Simulation summary

Task: estimate the DFT-r2SCAN result for Ca2Ga [P-62m, no. 189].
Answer: unscreened Drude plasma frequency ħω_p 2.61 eV, minimum unscreened plasma energy over polarizations 1.07 eV, lowest plasmon excitation energy 3.77 eV, energy width of the transparent range above the plasmon 0.00 eV, −ε′/ε″ (633 nm) 1.1 and percentage of solar radiation absorbed by an opaque slab 38 %

Q: What does DFT-r2SCAN give for BaNiGe3 [I4mm, no. 107]?
A: The unscreened Drude plasma frequency ħω_p is 4.58 eV, the minimum unscreened plasma energy over polarizations is 3.75 eV, the lowest plasmon excitation energy is 12.91 eV, the percentage of solar radiation absorbed by an opaque slab is 43 %, the fraction of daylight transmitted by a 10-nm-thick film is 22 % and the energy width ΔE of the hyperbolic window is 0.00 eV.

Task: estimate the DFT-r2SCAN result for Sc3As2Se [Immm].
Answer: unscreened Drude plasma frequency ħω_p 4.12 eV, minimum unscreened plasma energy over polarizations 4.00 eV, lowest plasmon excitation energy 1.11 eV, energy width of the transparent range above the plasmon 0.00 eV, percentage of solar radiation absorbed by an opaque slab 61 % and fraction of daylight transmitted by a 10-nm-thick film 44 %

Task: estimate the DFT-r2SCAN result for La4PdGe [Pmmn].
Answer: unscreened Drude plasma frequency ħω_p 2.71 eV, minimum unscreened plasma energy over polarizations 2.31 eV, lowest plasmon excitation energy 11.05 eV, −ε′/ε″ (633 nm) 0.09, percentage of solar radiation absorbed by an opaque slab 39 % and fraction of daylight transmitted by a 10-nm-thick film 23 %